Formula & Space group & Functional & Result \\
\hline
orthorhombic B$_{4}$Ca$_{2}$Co$_{3}$Ir$_{2}$ & Fmmm, no. 69 & r2SCAN & quadrupole coupling size (B) 0.715 MHz; highest NQR line (B) 0.372 MHz \\
C14H4S12 & P-1 & r²SCAN+SOC & valence spin splitting 0.00 meV; valence spin splitting coefficient α 0.00 eV Å; conduction spin splitting 0.00 meV; conduction spin splitting coefficient α 0.00 eV Å \\
orthorhombic AgS$_{4}$SnZr & Imma, no. 74 & r2SCAN & reflectance (450 nm) 30 %; reflectance (550 nm) 25 %; reflectance (633 nm) 28 %; reflectance (650 nm) 30 % \\
orthorhombic Au$_{9}$Mg$_{3}$Y$_{2}$ & C222, no. 21 & r2SCAN & states at the Fermi level 0.39 per eV per atom \\